VNi5Cu2 (I4/mmm) was studied in MACE-MPA-0 (machine-learned potential), where its volume equals 11 Å³/atom.